HSE predicts that the (110) Rh2TaMg surface (No. 123) (8.6 Å film) (remark: doubtful: it includes the strain energy of another functional's geometry) has a surface energy of 1.90 J/m².
PET-MAD-S 1.6 (machine-learned potential) predicts that the (110) surface of RuIr (I41/amd) (5.4 Å film) has a surface energy of 3.24 J/m².
r²SCAN predicts that the (111) surface of Mn3Ir (Pm-3m) (8.2 Å film) (remark: doubtful) has a surface energy of 1.52 J/m².
GGA-PBEsol predicts that the (110) surface of HfZr2NbN4 (P4/mmm) (9.0 Å film) has a surface energy of 1.55 J/m².
WC gives the (11-20) CsIBr2 surface (No. 166) (9.6 Å film) (remark: doubtful: it includes the strain energy of another functional's geometry) a surface energy of 0.06 J/m².
MACE-MPA-0 (machine-learned potential) predicts that the (001) surface of Hf2CrN3 (Immm) (9.2 Å film) has a surface energy of 2.30 J/m².
r²SCAN predicts that the (110) IrBa2O6 surface (No. 225) (11.4 Å film) has a surface energy of 0.45 J/m².
GGA-PBEsol predicts that the (11-20) BiSn3Cu2Au2 surface (No. 156) (4.3 Å film) has a surface energy of 0.72 J/m².
r²SCAN gives the (11-20) Mg2CaAsSb surface (No. 156) (13.5 Å film) a surface energy of 0.76 J/m².
GGA-PBEsol gives the (100) Ga3V5 surface (No. 119) (7.3 Å film) a surface energy of 2.39 J/m².
PET-OMat-S (machine-learned potential) predicts that the (001) In6Ti5 surface (No. 71) (6.6 Å film) has a surface energy of 1.17 J/m².
PET-MAD-S 1.6 (machine-learned potential) predicts that the (100) CuScB surface (No. 63) (5.1 Å film) has a surface energy of 2.40 J/m².
MACE-MPA-0 (machine-learned potential) predicts that the (100) V3Sc2O8 surface (No. 12) (9.9 Å film) has a surface energy of 1.18 J/m².
r²SCAN gives the (10-11) Zn2Cu2PdTi2 surface (No. 166) (3.6 Å film) (remark: doubtful) a surface energy of 1.78 J/m².
r2SCAN+D3(BJ) gives the (100) surface of Ru2PtAl3 (Cmmm) (8.4 Å film) a surface energy of 2.85 J/m².
HSE predicts that the (110) K3BAs2 surface (No. 15) (19.0 Å film) has a surface energy of 0.22 J/m².
MACE-MPA-0 (machine-learned potential) predicts that the (100) GaAu2BaSi surface (No. 129) (6.8 Å film) has a surface energy of 0.65 J/m².
HSE12 gives the (001) Nb2Ta9 surface (No. 12) (10.9 Å film) (remark: doubtful: it includes the strain energy of another functional's geometry) a surface energy of 3.03 J/m².
r²SCAN gives the (10-11) Cd2BaLi2Ge2 surface (No. 166) (11.7 Å film) a surface energy of 0.73 J/m².
HSE gives the (110) surface of Ca2Ti2SnO8 (C2/m) (5.3 Å film) (remark: doubtful: it includes the strain energy of another functional's geometry) a surface energy of 0.82 J/m².
r2SCAN+rVV10 predicts that the (100) surface of ZrNi2Si2 (I4/mmm) (7.5 Å film) has a surface energy of 2.68 J/m².
PET-OMAD-S (machine-learned potential) predicts that the (010) surface of Ge2Bi2Se5 (Cm) (11.5 Å film) has a surface energy of 0.15 J/m².
PET-OMat-S+D3(BJ) (machine-learned potential) predicts that the (100) surface of AlB2PAs2 (Imm2) (7.0 Å film) has a surface energy of 1.32 J/m².
r²SCAN gives the (110) surface of MgSc3In2 (P4/mmm) (10.0 Å film) a surface energy of 1.12 J/m².